Calculated properties

Meep, on r2SCAN with the gap of HSE06 gives RbGaS2 in C2/c a WGP ER (λ = 193 nm) of 36.7 dB and a WGP transmission T (λ = 193 nm) of 23 %.
Meep, on r2SCAN with the gap of HSE06 predicts that NaY2RuIrH12 in R3m has a WGP ER (λ = 193 nm) of 33.9 dB and a WGP transmission T (λ = 193 nm) of 11 %.
Meep, on r2SCAN gives Y2AsBr2 in R-3m a WGP ER (λ = 193 nm) of 39.9 dB and a WGP transmission T (λ = 193 nm) of 26 %.
Meep, on r2SCAN with the gap of HSE06 predicts that CaHfGe2S6 in R3 has a WGP ER (λ = 193 nm) of 37.3 dB and a WGP transmission T (λ = 193 nm) of 21 %.
Meep, on r2SCAN+rVV10 with the gap of HSE06 gives AlSb3O6 in P21 a WGP ER (λ = 193 nm) of 41.0 dB and a WGP transmission T (λ = 193 nm) of 28 %.
Meep, on r2SCAN predicts that Ba6Ga2O in P21/c has a WGP ER (λ = 193 nm) of 2.1 dB and a WGP transmission T (λ = 193 nm) of 15 %.
Meep, on r2SCAN+rVV10 predicts that Hf4GeN3 in P63/mmc has a WGP ER (λ = 193 nm) of 32.3 dB and a WGP transmission T (λ = 193 nm) of 27 %.
Meep, on r2SCAN with the gap of HSE06 gives SrSbO2Br in Cmcm (gap: HSE06, wavelength: 193, period: 100, width: 30, height: 150) a WGP ER (λ = 193 nm) of 32.0 dB and a WGP transmission T (λ = 193 nm) of 23 %.
Meep, on r2SCAN predicts that IrGe in Pnma (gap: HSE06, wavelength: 193, period: 100, width: 30, height: 150) has a WGP ER (λ = 193 nm) of 27.1 dB and a WGP transmission T (λ = 193 nm) of 32 %.
Meep, on r2SCAN+U with the gap of HSE06 predicts that CaCu3Ti4O12 in Im-3 has a WGP ER (λ = 193 nm) of 25.3 dB and a WGP transmission T (λ = 193 nm) of 28 %.
Meep, on r2SCAN with the gap of HSE06 gives KAgGeS3 in Pc (gap: HSE06, wavelength: 193, period: 100, width: 30, height: 150) a WGP ER (λ = 193 nm) of 41.5 dB and a WGP transmission T (λ = 193 nm) of 26 %.
Meep, on r2SCAN with the gap of HSE06 predicts that Li2Ba6AgRe3N12 in P21/m has a WGP ER (λ = 193 nm) of 53.7 dB and a WGP transmission T (λ = 193 nm) of 28 %.
Meep, on r2SCAN with the gap of HSE06 gives Ba5Ta4O15 in P-3m1 a WGP ER (λ = 193 nm) of 22.4 dB and a WGP transmission T (λ = 193 nm) of 25 %.
Meep, on r2SCAN predicts that La7Mg2N8 in P-3m1 has a WGP ER (λ = 193 nm) of 37.4 dB and a WGP transmission T (λ = 193 nm) of 26 %.
an index that was given by hand gives lanthanum oxytelluride in I4/mmm (gap: HSE06, wavelength: 193, period: 100, width: 30, height: 150) (remark: with an index that was given by hand) a WGP ER (λ = 193 nm) of 62.9 dB, a WGP transmission T (λ = 193 nm) of 28 %, a n (film, λ = 193 nm) of 2.21 and a thin-film extinction coefficient (k) at λ = 193 nm of 1.18.
Meep, on r2SCAN with the gap of HSE06 gives Cd2ZnI6 in P21/c a WGP ER (λ = 193 nm) of 37.2 dB and a WGP transmission T (λ = 193 nm) of 23 %.
Meep, on r2SCAN with the gap of HSE06 gives Ga2Ti2TaNbO12 in Cmm2 a WGP ER (λ = 193 nm) of 37.2 dB and a WGP transmission T (λ = 193 nm) of 28 %.
Meep, on r2SCAN+D4 with the gap of HSE06 predicts that Sb4O5F2 in P21/c (gap: HSE06, wavelength: 193, period: 100, width: 30, height: 150) has a WGP ER (λ = 193 nm) of 32.4 dB and a WGP transmission T (λ = 193 nm) of 30 %.
Meep, on r2SCAN gives Nb3CN in Fddd a WGP ER (λ = 193 nm) of 24.6 dB and a WGP transmission T (λ = 193 nm) of 29 %.
Meep, on r2SCAN with the gap of HSE06 gives Mg2Hg2Te3I2 in I-4m2 (gap: HSE06, wavelength: 193, period: 100, width: 30, height: 150) a WGP ER (λ = 193 nm) of 30.5 dB and a WGP transmission T (λ = 193 nm) of 27 %.
Meep, on r2SCAN with the gap of HSE06 gives Cu2VTe2 in I-42d a WGP ER (λ = 193 nm) of 28.5 dB and a WGP transmission T (λ = 193 nm) of 28 %.
Meep, on r2SCAN with the gap of HSE06 predicts that palladium dichloride in P21/c has a WGP ER (λ = 193 nm) of 22.4 dB and a WGP transmission T (λ = 193 nm) of 31 %.
Meep, on r2SCAN with the gap of HSE06 gives Ba2SrCa2Ge2N6 in C2/c (gap: HSE06, wavelength: 193, period: 100, width: 30, height: 150) a WGP ER (λ = 193 nm) of 42.6 dB and a WGP transmission T (λ = 193 nm) of 26 %.
Meep, on PBEsol gives Mo3O3N in P63/m (gap: HSE06, wavelength: 193, period: 100, width: 30, height: 150) a WGP ER (λ = 193 nm) of 35.5 dB and a WGP transmission T (λ = 193 nm) of 26 %.
an index that was given by hand predicts that CaAg2S2 in P-3m1 (gap: HSE06, wavelength: 193, period: 100, width: 30, height: 150) (remark: with an index that was given by hand) has a WGP ER (λ = 193 nm) of 58.0 dB, a WGP transmission T (λ = 193 nm) of 28 %, a n (film, λ = 193 nm) of 2.22 and a thin-film extinction coefficient (k) at λ = 193 nm of 1.16.
Meep, on r2SCAN+rVV10 with the gap of HSE06 gives La16As2O16Te3Se2 in C2/m a WGP ER (λ = 193 nm) of 45.9 dB and a WGP transmission T (λ = 193 nm) of 27 %.
an index that was given by hand gives olivine-type Mn2SiS4 (gap: HSE06, wavelength: 193, period: 100, width: 30, height: 150) (remark: with an index that was given by hand) a WGP ER (λ = 193 nm) of 62.0 dB, a WGP transmission T (λ = 193 nm) of 28 %, a n (film, λ = 193 nm) of 2.22 and a thin-film extinction coefficient (k) at λ = 193 nm of 1.17.
Meep, on r2SCAN gives Hf2B2As in R-3m a WGP ER (λ = 193 nm) of 25.7 dB and a WGP transmission T (λ = 193 nm) of 31 %.
Meep, on r2SCAN+rVV10 with the gap of HSE06 predicts that ZrSb4O8 in P-4b2 has a WGP ER (λ = 193 nm) of 52.9 dB and a WGP transmission T (λ = 193 nm) of 27 %.
Meep, on r2SCAN with the gap of HSE06 predicts that GaAl3O6 in P-1 has a WGP ER (λ = 193 nm) of 1.9 dB and a WGP transmission T (λ = 193 nm) of 86 %.
Meep, on r2SCAN with the gap of HSE06 gives Mg2TaN3 in C2/c (gap: HSE06, wavelength: 193, period: 100, width: 30, height: 150) a WGP ER (λ = 193 nm) of 25.3 dB and a WGP transmission T (λ = 193 nm) of 28 %.
an index that was given by hand gives antimony(III) oxychloride in P21/c (gap: HSE06, wavelength: 193, period: 100, width: 30, height: 150) (remark: with an index that was given by hand) a WGP ER (λ = 193 nm) of 50.5 dB, a WGP transmission T (λ = 193 nm) of 28 %, a n (film, λ = 193 nm) of 2.20 and a thin-film extinction coefficient (k) at λ = 193 nm of 1.20.